First-principles data

* Si, Ru interstitial (Ru_i), net spin moment: 1 μB for charge +1, 2 μB for charge 0: DD-r2SCAN (remark: from an extrapolated curve; such barriers missed their lab check, and real ones can be far lower) ΔE_b for hole capture, q = 0 (classical, from potential energy curves along the configuration coordinate) 0.02 eV
* 4H-SiC [No. 186], Ge–S complex (GeSi–SC), hh configuration (C at an h site, Si at an h site), magnetic moment 0 μB in charge state +2 and 1 μB in charge state +1: DFT-HSE06 (remark: the pair isn't bound at some charges; such barriers missed their lab check, and real ones can be far lower) ΔE_b for hole capture, q = +1 (classical, from potential energy curves along the configuration coordinate) 1.47 eV
* MgO, C incorporated on the O sublattice (CO), net spin moment: 3 μB for charge +1, 2 μB for charge 0: DD-r2SCAN (remark: the carrier changes its orbital on the way; from an extrapolated curve; such barriers missed their lab check, and real ones can be far lower) classical barrier to electron trapping by the defect in charge state +1, from configuration-coordinate curves 2.49 eV
* monoclinic HfO2 [P21/c], In on Hf's site next to Lu on Hf's site, net spin 0 μB at charge 0 and 1 μB at charge -1: DFT-HSE06 (remark: one charge is never the lowest (negative U); the carrier changes its orbital on the way; one vibration describes it poorly; from an extrapolated curve; such barriers missed their lab check, and real ones can be far lower) classical barrier to electron trapping by the defect in charge state 0, from configuration-coordinate curves 0.00 eV, Marcus-theory energy barrier to electron capture, initial charge 0 0.02 eV
* AlN, C–vacancy complex (CN–VAl), net spin moment: 1 μB for charge -1, 0 μB for charge -2: DFT-HSE06 (remark: one charge is never the lowest (negative U); from an extrapolated curve; such barriers missed their lab check, and real ones can be far lower) ΔE_b for hole capture, q = -2 (classical, from potential energy curves along the configuration coordinate) 2.05 eV
* monoclinic Ga2O3, F–vacancy complex (FO–VGa), mean bond lengths 1.84 Å to the 4 O neighbours of the Ga site and 1.91 Å to the 3 Ga neighbours of the O site, net magnetization 1 μB at charge -1 and 0 μB at charge -2, metastable configuration of charge -2: DFT-r2SCAN (remark: such barriers missed their lab check, and real ones can be far lower) classical barrier to electron trapping by the defect in charge state -1, from configuration-coordinate curves 0.05 eV, Marcus-theory energy barrier to electron capture, initial charge -1 0.10 eV
* GaP, P vacancy (VP), net spin moment: 1 μB for charge 0, 0 μB for charge -1: DFT-HSE06 (remark: one charge is never the lowest (negative U); from an extrapolated curve; such barriers missed their lab check, and real ones can be far lower) classical barrier to electron trapping by the defect in charge state 0, from configuration-coordinate curves 0.19 eV, ΔE_b for hole capture, q = -1 (classical, from potential energy curves along the configuration coordinate) 0.32 eV
* m-ZrO2, Mg incorporated on the Zr sublattice (MgZr), net spin moment: 1 μB for charge -1, 0 μB for charge -2: DD-r2SCAN (remark: one charge is never the lowest (negative U); such barriers missed their lab check, and real ones can be far lower) classical barrier to electron trapping by the defect in charge state -1, from configuration-coordinate curves 1.87 eV